Q: What does optB88-vdW//rev-vdW-DF2 give for the reaction Ni(iPr-amd)2* + H* → Ni(iPr-amd)* + HiPr-amd* on Si-terminated NiSi2(111) (HiPr-amd: N,N'-diisopropylacetamidine, iPr-amd: N,N'-diisopropylacetamidinate) (remark: the same calculation in rev-vdW-DF2 missed its lab check; the path may rise further; only an estimate, as no saddle converged)?
A: The activation barrier from reactants adsorbed at infinite separation is 1.73 eV.

Task: estimate the r2SCAN meta-GGA result for Zn2SnO4 (P4122) with Zr on 25% of the Sn sites (3.1×10²¹ cm⁻³) (periodic array of neutral dopants, at the undoped r2SCAN lattice, no spin-orbit coupling) (remark: not checked against measurements).
Answer: conduction-band velocity normalised to the undoped value, after correction for supercell folding, at the energy to which one electron per dopant would fill the band 1.03, spectral weight retained by the unfolded CB at the energy that one electron per dopant would fill it to 87 %, relative Zr weight in conduction-band states at the one-electron-per-dopant filling level 2.5 % and projected weight of the undoped conduction band on the atom to be replaced, at the level one electron per dopant would reach 5.5 %

Task: estimate the DFT-LDA result for (Sc, W) co-doped monoclinic Hf0.5Zr0.5O2 (P21/c) with 12.5% Sc and 6.25% W on the cation sites (unstressed, disorder represented by a single Hf13Zr13Sc4W2O64 quasirandom cell) (remark: not checked against measurements).
Answer: short lattice constant of the pseudocubic cell 5.046 Å, intermediate pseudo-cubic cell parameter 5.142 Å and maximum pseudocubic lattice parameter 5.199 Å

Q: What does harmonic transition-state theory on r2SCAN+rVV10//rev-vdW-DF2 give for the surface step N2H4* + F* → NH2NH* + HF* on an Ru(0001) slab carrying 11.8 preadsorbed F atoms per nm² (slab area 1.02 × 10⁻¹⁴ cm² per cell) (remark: the same calculation in rev-vdW-DF2 missed its lab check on clean surfaces' barriers; an adsorbed state may be short-lived)?
A: The log10(k_rev/s⁻¹) at 300 °C, per site at unit coverages is 2.1.

Q: What does LC-ωPBE-D3(BJ)/SMD//B3LYP-D4 give for the aqueous HF + H3O⁺ etch step on an oxidized Ge nitride surface (cluster GeF3-NHGe(OH)3, Ge-N bond broken) (3 extra explicit H2O, [preassociated etchant] = 1 M, associative mechanism) (remark: this method missed its lab check; no saddle was found, so a constrained structure stands in for it)?
A: The Gibbs free energy of the fourth transition state (Ge-N bond cleavage) relative to the separated reactants at 25 °C is -6.9 kJ/mol.

Q: What does r2SCAN meta-GGA give for interstitial Ru at the perfect screw dislocation in Si in Fd-3m (Burgers vector 1/2⟨110⟩, line along ⟨110⟩, core structure: glide set, reconstructed with a double period, one defect per 15.4 Å of line)?
A: The d_NN(Ru), bulk, q = 0 is 2.44 Å, the net charge on the ruthenium atom from Löwdin population analysis, for the bulk defect with total charge 0 is 0.22 e, the Hirshfeld magnetic moment of Ru in the bulk in charge state 0 is 0.96 Bohr magnetons and the ΔV_rel (bulk, q = 0) is 2.2 Å³.

Task: estimate the r2SCAN meta-GGA result for substitutional C on an O site near the amorphous Al2O3/amorphous InGaZn4O7 interface (depth in a-Al2O3 = 0.3 Å, relative to interface 1) (remark: one site in one model; one charge is only metastable; the same calculation in HSE06 missed its lab check).
Answer: 0/-1 trap level above the valence band edge of amorphous InGaZn4O7 1.91 eV

Q: What does HSE06 hybrid DFT give for a Rh-on-Zr substitution in m-ZrO2 (charge -2, spin 1/2, about C1 symmetry, nucleus: O with 2 Zr at 2.00 to 2.11 Å and 1 Rh at 2.15 Å, 2.15 Å from the atom with the most spin) (remark: this charge is never the stable one)?
A: The oxygen-17 hyperfine interaction tensor eigenvalue closest to zero is -22.2 MHz, the oxygen-17 hyperfine interaction tensor eigenvalue with the middle absolute value is -22.3 MHz, the principal component of A(¹⁷O) with the largest absolute value is -30.0 MHz and the core spin-polarisation contribution to A_iso(¹⁷O) is 1.26 MHz.

Task: estimate the ωB97M-V/C-PCM//B3LYP-D4 result for the aqueous cleavage of the Zn-O bond of Zn(OH)(H2O)2-OIn(OH)2(H2O) (a cluster model of an oxide of In, Ga, Zn or Sn, such as IGZO or ITO) by HF with H3O⁺ (3 extra explicit H2O, [etchant] = 1 M (pre-associated), not the lowest path found, metal first coordinates the incoming group) (remark: this method missed its lab check; the metal has fewer neighbors than in many solids, so may react far more easily than its film; the metal may hold too few waters; ωB97M-V's barriers on metals are below measured ones; forms with a further bridge, which can be much lower, were left out).
Answer: Gibbs free energy barrier at 25 °C (largest rise from the reactants or any preceding minimum) 60.5 kJ/mol

Task: estimate the ωB97X-D3(BJ) result for gaseous W(NHSi(OSiH3)3)Cl4.
Answer: μ_tot 1.34 D

Q: What does r2SCAN with semicore states give for an O atom (bonded to 4 Ga at 1.87 to 2.23 Å) in gallium zinc oxide (amorphous, 5 Ga per 1 Zn) (no defects, quench #8) (remark: such values missed their lab check; a learned potential made the glass)?
A: The ¹⁷O C_Q is 4.36 MHz.

Task: estimate the HSE06 hybrid DFT result for Sc on Si's site next to interstitial F in 4H-SiC in P63mc (4H polytype, charge -1, spin 1/2, on the quasi-cubic site of Si, about C1 symmetry, nucleus: C with 4 Si at 1.87 to 1.90 Å, 2.69 Å from the atom with the most spin) (remark: this charge is never the stable one).
Answer: principal ¹³C hyperfine coupling constant of smallest magnitude 24.0 MHz, middle principal component of the carbon-13 HFC tensor (ordered by magnitude) 24.2 MHz, A(¹³C) principal value (largest in magnitude) 51.7 MHz and core spin-polarisation contribution to the ¹³C Fermi contact term -9.64 MHz